Simulation summary

1. MnNiN2 (I-42d), Mg incorporated on the Ni sublattice, substitution level 1/8: SevenNet-0 (machine-learned potential) substitution energy -1.23 eV